Sc₂RuIr(1 1 0) (Fm3̄m, No. 225), slab thickness = 9.0 Å by r2SCAN meta-GGA -> density of states within about 0.2 eV of the Fermi energy 0.791 states/eV per atom
SnGe4SiN8 (F-43m) by DFT (PBEsol) -> bulk modulus 232 GPa
Pd₃NiGa₄ (R3, No. 146), gold-for-nickel substitution (Au_Ni), 1 of 4 replaced by r2SCAN meta-GGA -> substitutional energy 0.04 eV
BaPbTaNbO6 (I4/mmm) by BEEF-vdW (remark: doubtful: it includes the strain energy of another functional's geometry) -> ΔH_mix relative to BaPbTa₂O₆ (P4/mmm) and BaPbNb₂O₆ (P4/mmm) -7.769 meV/atom
NbMo₂Si₆ (C222, No. 21) by r2SCAN+rVV10+SOC -> density of states within about 0.4 eV of the Fermi energy 0.255 states/eV per atom
MgCdCoAs₂O₈ (P1, No. 1) by TASK -> magnetic moment 0.23 μB per atom
Co2AlSi2 (P-3m1), Sn substituting for Si, 1 in 18 by HSE06 hybrid DFT -> density of states within about 0.4 eV of the Fermi energy 0.240 states/eV per atom
Sr2Rh2Ga3 (C2/m), Ru substituting for Rh, 1 in 8 by r2SCAN meta-GGA (remark: doubtful: the cells may differ in a second way, such as a distortion that only some of them made, so their differences needn't come from the stated change) -> a-axis length 11.13 Å, lattice constant b 3.962 Å, length of lattice vector c 7.690 Å
AuInTe₂ (Pbcn, No. 60), neutral vacant indium site (Va_In), 32-atom supercell, elemental reference states by rVV10 (remark: doubtful) -> formation enthalpy 2.10 eV
Cu₂Ag₄Au₂Al (Cm, No. 8) by HSE12 -> theoretical bandgap 0.00 eV
Ti₂HfMoC₄(0 1 0) (C2/m, No. 12), slab thickness = 4.6 Å by r2SCAN meta-GGA -> density of states within about 0.2 eV of the Fermi energy 0.428 states/eV per atom
fcc Ir (Fm-3m), Ta substituting for Ir, 1 in 27 by r2SCAN meta-GGA -> substitutional energy -2.67 eV
HfVF6 (Fm-3m), Ti substituting for V, 1 in 4 by DD-PBE0 (remark: doubtful: the run may have ended in a false, metastable or unconverged electronic or spin state) -> theoretical largest gap near EF 4.129 eV, theoretical E_LUMO − E_HOMO 4.129 eV, total magnetic moment per cell 7 μB
Pt2PdIn4, (10-11) film, about 7 Å thick (on the ordered crystal's own axes), with Mg for the outermost In by r2SCAN meta-GGA -> WF 3.69 eV
Ni₃Ag₅Au₄In₄ (P4̄3m, No. 215) by MACE-MPA-0 (machine-learned potential) -> highest Γ-point phonon frequency of the simulation cell 178.8 cm^-1
BaRhZn₂ (R3m, No. 160) by DFT (PBEsol) -> elastic stiffness constant C13 23.93 GPa, elastic stiffness constant C33 84.32 GPa, elastic stiffness constant C44 10.56 GPa, Poisson's ratio (Voigt–Reuss–Hill average) 0.345, longitudinal acoustic velocity (polycrystalline average) 3.504 km s⁻¹, aggregate shear-wave velocity VS 1.702 km s⁻¹
Chevrel-phase YMo₆Se₈ by r2SCAN+SOC -> density of states within about 0.4 eV of the Fermi energy 0.315 states/eV per atom
Ca3Zn2Si4 (C2/m) by OFR2 (remark: doubtful: it includes the strain energy of another functional's geometry) -> formation energy from the elements -0.48 eV atom⁻¹
Ba3RhC3N3 (P63/m), B substituting for C, 1 in 12 by r2SCAN meta-GGA -> substitutional energy -0.30 eV
Ag₂SnSe₃(0 1 0) (Imm2, No. 44), slab thickness = 12.6 Å by DFT (PBEsol) -> WF 4.97 eV
Ni₃AgCoCuSn₂ (Pm, No. 6) by DFT (PBEsol) -> mean bond length at the Co site for 12-fold coordination 2.680 Å
Sc3ZrGe2C2 (P3m1), Hf substituting for Zr, 1 in 4 by rev-vdW-DF2 -> density of states within about 0.4 eV of the Fermi energy 0.301 states/eV per atom
Ru₂CoNi(112̄0) (P6̄m2, No. 187), slab thickness = 3.9 Å by HSE06 hybrid DFT -> density of states within about 0.2 eV of the Fermi energy 0.347 states/eV per atom, spin polarization near the Fermi level -25.20 %, maximum spin magnetic moment on a single atom 2.216 μB
ZrTiMo₂C₄(0 1 0) (C2/m, No. 12), slab thickness = 6.2 Å by v2-sregTM -> density of states within about 0.2 eV of the Fermi energy 0.534 states/eV per atom